First-principles data

1. hexagonal tantalum nitride (TaN) (P-6m2, hexagonal), free-standing (10-10) slab, 3.05 nm thick,, Ta-terminated upper face, dissimilar lower face, 24 atomic layers: DFT-r2SCAN relaxed interlayer spacing (layers 1 and 2 from the top) 0.873 Å, relaxed interlayer spacing (layers 2 and 3 from the top) 1.668 Å, relaxed interlayer spacing (layers 3 and 4 from the top) 0.858 Å
2. tetragonal niobium phosphide (NbP) (I41md, tetragonal), free-standing (100) slab, 0.67 nm thick,, 4 layers of atoms, upper face decorated with ordered fluorine adatoms at an areal density of 2.6 nm⁻²: DFT-r2SCAN relaxed interlayer spacing (layers 1 and 2 from the top) 1.548 Å, relaxed interlayer spacing (layers 2 and 3 from the top) 1.745 Å, relaxed interlayer spacing (layers 3 and 4 from the top) 1.549 Å
3. trigonal ditantalum nitride (Ta2N) (P-3m1, trigonal), free-standing (01-11) slab, 0.47 nm thick,, 6 atomic layers, Ta termination top and bottom, bulk-truncated d12(Ta–N) = 0.18 Å: DFT-r2SCAN relaxed interlayer spacing (layers 1 and 2 from the top, negative as they have swapped) -0.083 Å, relaxed interlayer spacing (layers 2 and 3 from the top) 0.314 Å, relaxed interlayer spacing (layers 3 and 4 from the top) 1.938 Å
4. TiSi2 (Fddd), free-standing 0.87 nm thick (111) film, with a the shortest axis and c the longest, 14 atomic layers, both faces Si-terminated and cut 0.28 Å above the next Si layer, with 4.4 N atoms/nm² adsorbed in an ordered layer on the top face: DFT-r2SCAN relaxed interlayer spacing (layers 1 and 2 from the top) 0.589 Å, relaxed interlayer spacing (layers 2 and 3 from the top) 1.066 Å, relaxed interlayer spacing (layers 3 and 4 from the top) 0.111 Å
5. hexagonal ruthenium (Ru) (P63/mmc, hexagonal), free-standing (11-20) slab, 0.68 nm thick,, 5 layers of atoms, upper face decorated with ordered nitrogen adatoms at an areal density of 5 nm⁻²: DFT-r2SCAN (remark: magnetic here, unlike the bulk, perhaps spuriously) relaxed interlayer spacing (layers 1 and 2 from the top) 1.269 Å, relaxed interlayer spacing (layers 2 and 3 from the top) 1.377 Å, relaxed interlayer spacing (layers 3 and 4 from the top) 1.333 Å
6. tetragonal tantalum arsenide (TaAs) (I41md, tetragonal), free-standing (001) slab, 1.17 nm thick,, 8 atomic layers thick, inequivalent surfaces, Ta-terminated top covered by an ordered fluorine overlayer at 8.4 atoms nm⁻²: DFT-r2SCAN relaxed interlayer spacing (layers 1 and 2 from the top) 0.917 Å, relaxed interlayer spacing (layers 2 and 3 from the top) 1.986 Å, relaxed interlayer spacing (layers 3 and 4 from the top) 0.979 Å
7. hexagonal titanium (Ti) (P63/mmc, hexagonal), free-standing (0001) slab, 3.94 nm thick,, 17-layer slab: DFT-r2SCAN (remark: magnetic here, unlike the bulk, perhaps spuriously) relaxed interlayer spacing (layers 1 and 2 from the top) 2.202 Å, relaxed interlayer spacing (layers 2 and 3 from the top) 2.410 Å, relaxed interlayer spacing (layers 3 and 4 from the top) 2.290 Å